Simulation summary

Crystal  Theory  Binding energy [meV]  √⟨r²⟩ [nm]  Carrier freeze-out point [K]
B-doped Si (2×10¹³ cm⁻³) under +0.315% strain  VASP (PBEsol)  36.0  2.96  45.5